First-principles data

r2SCAN predicts that the (100) surface of Ti2Cu3Al [Cmmm] (8.3 Å film) has a density of states within about 0.2 eV of the Fermi energy of 0.623 states/eV per atom, a spin polarisation in the vicinity of the Fermi level of 25.30 % and a maximum local spin moment of 0.871 μ_B.
rVV10 predicts that a sheet of HgTeCl [P-1] (1 layer) has a cleavage energy Ecl of 0.5 J m-2.
r2SCAN predicts that a (001)-oriented surface of zirconium copper silicide (ZrCuSi) [Pnma, orthorhombic] (film 14.4 angstroms in thickness) has a density of states within about 0.2 eV of the Fermi energy of 0.580 states/eV per atom.
SevenNet-l3i5+D3(BJ) (machine-learned potential) gives a (100)-oriented surface of bismuth oxyselenide (Bi2O2Se) [C2/c, monoclinic] (film 16.5 angstroms in thickness) a γ_surf of 0.5 J m-2.
r2SCANh gives Ag substituting for Fe in LiFeMoO4Cl [P21/m] (1 in 4) a calculated widest band gap in the vicinity of the Fermi level of 0.976 eV, a calculated energy of the lowest unoccupied state relative to the highest occupied state of 0.686 eV, a M_tot per cell of 13 μ_B and a maximum local spin moment of 4.048 μ_B.
r2SCAN+SOC gives NaPoSe2(101) [I41/amd, tetragonal] (film 10.7 angstroms in thickness) (remark: doubtful) a work function Φ of 4.1 eV.
r2SCAN predicts that cadmium on the silver site (CdAg) in sodium silver indium telluride (NaAgIn2Te4) [I-4, tetragonal] (1 in every 4 substituted) has a substitutional energy of 0.2 eV.
r2SCAN predicts that silver on the germanium site (AgGe) in K2MnGeF6 [R-3, rhombohedral] (1 in every 4 substituted) has a lattice constant a of 6.057 Å, a unit-cell parameter c of 14.54 Å, a mean dopant-site bond length (CN = 6) of 2.362 Å and a lattice volume change on a per-atom basis of -0.617 %.
r2SCAN gives a neutral vacant fluorine site (VF) (2-fold site) in CsRbTeF6 [P3, trigonal] (calculated in a cell of 27 atoms) a M_tot per cell of 1 μ_B and a maximum local spin moment of 0.233 μ_B.
r2SCAN gives lithium carbonate (Li2CO3) [P63/mmc, hexagonal] a heat of formation of -1.9 eV/atom. In experiments on Li2CO3 (C2/c), the formation enthalpy is -289.7 kcal/mol, or -2.094 eV/atom (298 K).
PBEsol gives hafnium nickel germanide (HfNi3Ge2) [P63/mmc, hexagonal] a density of states within about 0.4 eV of the Fermi energy of 0.576 states/eV per atom.
LDA gives the (110) surface of Ta5Pd [P4/mmm] (4.6 Å film) a work function Φ of 4.5 eV.
LAK gives Nb4AlC2As [P-6m2, hexagonal] a density of states within about 0.4 eV of the Fermi energy of 0.349 states/eV per atom.
HISS gives Gd substituting for Cd in rock-salt CdS [Fm-3m] (1 in 16) (remark: doubtful) a M_tot per cell of 7 μ_B and a maximum local spin moment of 7.008 μ_B.
r2SCAN predicts that Ba2Sc2Au2TeSe5 [Pm] (remark: doubtful: the cell and its end members may not have kept one structure) has a ΔE_mix vs. P21/m BaScAuTe3 and P21/m BaScAuSe3 of 35.87 meV/atom.
GFN1-xTB (tight binding) gives N substituting for C (next to 3 Si and 1 W) in WSi5C6 [P2] (1 in 12) a density of states within about 0.4 eV of the Fermi energy of 0.445 states/eV per atom.